Computed values

[HSE06] Cs2PtF6 [P-3m1], (11-20) surface, 9.3 Å film: calculated energy band gap = 4.45 eV
[PBEsol+DMFT] Sr3TiFe2O9 [P-3m1], neutral Sr vacancy (site 1 of 2), 45-atom cell: long-time d-shell moment in the paramagnet (maximum over sites) = 3.512 Bohr magnetons, largest equal-time local magnetic moment of any d shell = 3.705 Bohr magnetons
[r2SCAN] SnSi15 [P3m1], neutral Si vacancy (site 11 of 15), 64-atom cell (remark: doubtful: the cells may differ in a second way, such as a distortion that only some of them made, so their differences needn't come from the stated change): average outward displacement of the defect's nearest neighbors = 0.200 Å, maximum atomic displacement in the host lattice = 0.857 Å
[r2SCAN+rVV10] Mn4Co3Ni(100) [I4/mmm, No. 139], 6.0 Å thick layer: total magnetic moment per atom = 2.61 μ_B/atom
[r2SCAN+D3(BJ)] CdAt3 [C2], neutral At vacancy (site 2 of 4), 32-atom cell, Cd-rich (remark: doubtful: it includes the strain energy of another functional's geometry): formation enthalpy = 0.68 eV
[r2SCAN+D3(BJ)] Sn3Se2S4 [P-1, No. 2], 2D slab, 1 monolayer (remark: doubtful): electron band mass = 0.36 m_e
[r2SCAN] TiAl3-type VPd3, W_V center, on 1 of 8 sublattice sites (remark: doubtful): cell spin magnetic moment = 9.285 Bohr magnetons
[vdW-DF2] V6NiP [P3]: DOS within ~0.4 eV of EF = 1.144 states/eV per atom